Simulation summary

Compound, Symmetry, Case, Functional, Result
YTa4Mn5, P4/mmm, on the lattice of YHf4Mn5, r2SCAN, density of states within about 0.2 eV of the Fermi level 0.674 states/eV per atom; spin polarisation near the Fermi level -16.34 %; largest spin moment on one atom 3.003 μB
SrAg2GeO4, I222, -, TPSS, density of states within about 0.2 eV of the Fermi level 0.039 states/eV per atom
MoRu6Co, Cmm2, -, MS-B86bl, density of states within about 0.2 eV of the Fermi level 0.940 states/eV per atom
TaAs, Fm-3m, -, SOGGA11, density of states within about 0.2 eV of the Fermi level 0.826 states/eV per atom; mean Fermi velocity 6.109 10⁵ m/s; shear modulus (Hill average) 53.79 GPa; Young's modulus (Hill average) 144.5 GPa; elastic constant C11 347.2 GPa; elastic constant C12 56.26 GPa